When tetragonal ZrO2:Al,Ta (P42/nmc, 6.25% Al and 6.25% Ta relative to all cations) (fully relaxed, single Zr28Al2Ta2O64 SQS) is calculated with r2SCAN+rVV10 (remark: not checked against measurements), the theoretical bandgap energy (counting any defect levels) is 4.3 eV.
We ran PBEsol ΔSCF on r2SCAN+rVV10 geometries on a surface O atom (bonded to 3 Mo, and to Al of the adsorbate; 0.2 Å above the adsorbate-free surface's top heavy atom; one of 2 alike) beside reacted AlMe2Cl (split into CH3AlCl (on Mo and O) and CH3 (on Mo)) on Mo(110)-(2×1) with 0.5 ML of O in threefold hollow sites (adsorbed at an areal density of 0.89/nm²) (remark: its lab check passed, but had no case like this; other products may be lower) and found that its binding energy Eb of the oxygen 1s level with respect to the Fermi energy after calibration to one experimental line is 531.17 eV.
When the BO(a) → B(a) + O(a) dissociation step on the Rh(111) facet is calculated with rev-vdW-DF2 (remark: this method missed its lab check), the ETS − EIS, with the adsorbed reactant as initial state is 2.23 eV.
When P on Mg's site in MgO (Fm-3m) (charge +1, no free-carrier scattering, 1e20 defects/cm³) is calculated with r2SCAN + T-matrix and Boltzmann transport (remark: this method missed its lab check on dopants that give free carriers; the defect's scattering is probably a little low), the phonon thermal conductivity at 200 K is 59.3 W/mK, the phonon thermal conductivity at 400 K is 30.4 W/mK and the phonon thermal conductivity at 600 K is 20.4 W/mK.
We ran rev-vdW-DF2 on the Cl dissociation step SiClOC(CH3)(CHC(CH3)(O))(ad) → SiOC(CH3)(CHC(CH3)(O))(ad) + Cl(ad) on the Si-terminated IrSi(011) slab (bulk cell with b < a < c) (remark: not checked against measurements) and found that its reaction energy for separately adsorbed reactants and products is 0.39 eV.
When an isolated pair of neutral O and Ar atoms (lowest electronic state found, relative to the separate atoms) is calculated with scalar-relativistic CCSD(T) (remark: not checked against measurements), the pair interaction energy at an interatomic distance of 1.4 Å is 3.322 eV, the pair interaction energy at an interatomic distance of 1.5 Å is 2.453 eV, the pair interaction energy at an interatomic distance of 1.6 Å is 2.025 eV, the pair interaction energy at an interatomic distance of 1.8 Å is 1.817 eV, the pair interaction energy at an interatomic distance of 2 Å is 1.073 eV and the pair interaction energy at an interatomic distance of 2.2 Å is 0.496 eV.
We ran GGA-PBEsol on layered hexagonal (held flat) GaN with Li on 4.17% of the cation sites and Zr on 8.33% of the cation sites (stress-free, one quasi-random Ga42Zr4Li2N48 cell) (remark: not checked against measurements) and found that its total energy relative to the wurtzite structure is 342.3 meV per formula unit.
When interfacial Nb in the Mo(110)/SiO2(0001) coincidence interface (crystalline SiO2, α-quartz structure, O-terminated) (preferred site, area per solute 1.19 nm², surface cell ratio 17:6, relative rotation 4.7°, residual SiO2 strain -0.9% / -4.3%) is calculated with r²SCAN (remark: an idealized interface, with no sites tried inside the SiO2; the partner has distorted), the r_min(Nb–O) measured from the solute is 2.23 Å, the r_min(Nb–Mo) measured from the solute is 2.70 Å, the r_min(Nb–Si) measured from the solute is 2.90 Å, the Bader partial charge of the Nb impurity atom is 1.15 e and the niobium solute atomic volume from Voronoi analysis is 14.6 Å3.
When the reaction B2H6(g) → BH3* + BH3(g) (dissociative adsorption) at two bonded surface atoms (bare Si and bare Si) on hydrogen-passivated silicon (110) surface outside the reaction site (1.25 nm² surface cell) is calculated with rev-vdW-DF2//r2SCAN+rVV10 (remark: r2SCAN+rVV10 missed its lab check on barriers; the products lie above the transition state; the saddle covers only part of the step), the activation energy from the adsorbed state is 0.31 eV, the transition-state energy relative to the separated reactants is -0.02 eV and the energetic span of the reaction path, desorption included (largest rise from any state to a later one) is 0.66 eV.
When the reaction Ti(N(CH3)2)2(NH2)(Cp)* → Ti(N(CH3)2)2Cp(NH)* + H* on N/Ti-terminated TiN(100) is calculated with harmonic transition-state theory on RPBE//rev-vdW-DF2, the lg(k_fwd/s⁻¹) at 200 °C is 1.7, the lg(k_fwd/s⁻¹) at 300 °C is 3.6, the lg(k_fwd/s⁻¹) at 400 °C is 5.0 and the log10 of the site-normalized backward rate constant in s⁻¹ at unit coverages, 300 °C is 5.3.
When SiBr4 on clean Ge(100)-p(2×2) with buckled dimers (molecular adsorption, coverage 0.78 nm⁻²) is calculated with HSE06-D3//r2SCAN+rVV10 (remark: the same calculation in r2SCAN+rVV10 missed its lab check; at best metastable, as a reacted form is lower in r2SCAN+rVV10), the E_slab+ads − E_slab − E_ads,free is -0.81 eV.
We ran HSE on a sodium interstitial defect (Na_i) in m-hafnium dioxide (at the energy minimum of the migration path) (remark: a rival form or path lies close; not checked against measurements) and found that its relaxation volume at charge +1, Fermi level at the top of the valence band is 7.5 Å3 and its Ω_rel for q = +1 with EF at the conduction-band minimum is 7.6 Å3.
When a Hf atom (bonded to 4 O at 1.96 to 2.29 Å and 1 Ta at 3.16 Å; 3.0 Å into the monoclinic HfO2(001) from the electrode's outer plane) in a stack of monoclinic HfO2(001) between TaN(001) electrodes is calculated with r²SCAN (remark: one small model of the interface; the stack has a lower, rebuilt form), the Bader charge on Hf in the ground state is 2.14 e and the screening charge (electrons gained) on the core-hole atom in bands within roughly 1 eV of EF is 0.78.
We ran r²SCAN on GaN (space group P6_3mc) doped with 6.1×10²⁰ cm⁻³ of O replacing 1.39% of the N atoms (neutral dopants in a periodic supercell, undoped r2SCAN lattice parameters, without SOC) (remark: the same calculation in HSE06 missed its lab check) and found that its EF relative to the VB edge is 3.207 eV, its upward shift of the absorption onset energy is 1.002 eV, its optical effective mass of electrons m*_opt is 0.378 m_0 and its unscreened plasma frequency is 1.49 eV.
When gaseous TaI3 (name: tantalum triiodide) is calculated with ωB97X-D3(BJ) (remark: a ground state's spin is unsure), the zero-point vibrational energy (ZPVE) is 0.047 eV.
When 2H-MoTe2 (P63/mmc) substitutionally doped with arsenic to 5.4×10²⁰ cm⁻³ (2.08% of the tellurium sites) (neutral dopants periodically arranged in the layered bulk, cell fixed to the undoped r2SCAN+rVV10 one, spin-orbit interaction omitted) is calculated with r2SCAN on r2SCAN+rVV10 geometries (remark: not checked against measurements), the theoretical band gap Eg of the undoped host is 0.878 eV.
When the aq. reaction forming SbCl(OH)2 plus Sb(OH)3 from HCl plus Sb(OH)2(OSb(OH)2) (un-ionized molecules at 1 M in pure water, without explicit solvation) is calculated with ωB97M-V/C-PCM//B3LYP-D4 (remark: checked against only a few measurements), the ΔG of reaction (25 °C) is -37.4 kJ/mol.
When the isolated neutral Br–Ta diatomic system (lowest-energy state found, with respect to the isolated atoms) is calculated with scalar-relativistic PBE0 (remark: not checked against measurements; lacks spin-orbit coupling, which matters here), the pair interaction energy at an interatomic distance of 1.1 Å is 131.2 eV, the pair interaction energy at an interatomic distance of 1.2 Å is 85.84 eV, the pair interaction energy at an interatomic distance of 1.3 Å is 55.14 eV, the pair interaction energy at an interatomic distance of 1.4 Å is 34.85 eV, the pair interaction energy at an interatomic distance of 1.5 Å is 21.40 eV and the pair interaction energy at an interatomic distance of 1.6 Å is 12.40 eV.
We ran HSE06 on r2SCAN geometries on a Zn atom (bonded to 5 O at 1.97 to 2.40 Å) in amorphous In-Zn oxide (In:Zn = 1:5) (defect-free, quenched sample 2) (remark: such values missed their lab check; a learned potential made the glass) and found that its ⁶⁷Zn NMR quadrupolar coupling parameter C_Q is 9.6 MHz.
We ran ωB97M-V/SMD//B3LYP-D4 on Hf–O bond cleavage in Hf(OH)3-OHf(OH)3 (a cluster model of HfO2) by HF2⁻ in aqueous solution (1 further explicit water, etchant at 1 mol/L, a path on which the metal first binds the new group) (remark: this method missed its lab check; includes the metal's uptake of water; the metal may hold too few waters; with so few waters the separated reactants lie too high, so the etchant seems too reactive; forms with a further bridge, which can be much lower, were left out) and found that its Gibbs free energy change at 25 °C on going from the separated reactants to transition state 4 (breaking of the Hf-O bond) is -82.9 kJ/mol and its G(product complex) − G(separated reactants) at 25 °C is -92.8 kJ/mol.
We ran r2SCAN+rVV10//rev-vdW-DF2 on the elementary step CHNH* + * → HCN* + H* on CoSi2(111) with Si termination (remark: not checked against measurements) and found that its reaction energy for separately adsorbed reactants and products is 0.23 eV.
We ran r²SCAN on the N-S pair (interstitial N and S off-centre on a vacant Al site) in Al (Fm-3m) (108-site supercell, 3.15 Å apart, sharing no host neighbours, N beside 4 Al, S beside 3 Al) and found that its S off-site displacement is 0.76 Å.
When an O atom (bonded to 1 In, 1 Ga and 2 Zn at 1.87 to 2.30 Å) in melt-quenched amorphous InGaZnO4 (quench rate 270 K/ps) (defect-free quenched configuration #5) is calculated with r2SCAN with semicore states (remark: such values missed their lab check; a learned potential made the glass), the nuclear quadrupole coupling constant C_Q of ¹⁷O is -2.27 MHz.
We ran LC-ωPBE-D3(BJ)/SMD//B3LYP-D4 on the nucleophilic cleavage by F⁻ of the Si–N bond in the Si(NH2)(OH)2-NH2 cluster model of Si3N4 in aqueous media (associative attack at 1 molar etchant, with 3 more water molecules included explicitly) (remark: this method missed its lab check; the change with temperature is unreliable; ωB97M-V's Si-N barriers are far below those from measured etch rates) and found that its log₁₀(k_TST/s⁻¹) per bond (80 °C, [etchant] = 1 M) is 1.3.